According to rev-vdW-DF2, the reaction Ir(cyclo[CH2CH2CHCHCH2CHCHCH])(Cp)* → Ir(Cp)* + cyclo[CH2CH2CHCHCH2CHCHCH]* on Ir(100) (remark: this method missed its lab check; an adsorbate's ring lies on the surface, and has nearly left its metal; a much lower path may exist; an earlier saddle may be higher) has an activation barrier from the adsorbed reactant of 1.52 eV. According to optB88-vdW//rev-vdW-DF2, the reaction cyclo[CH(SiI)CHCHCHCH]* → (Cp)* + SiI* on Co/Si-terminated CoSi2(110) (remark: the same calculation in rev-vdW-DF2 missed its lab check) has an activation barrier from the adsorbed reactant of 0.64 eV.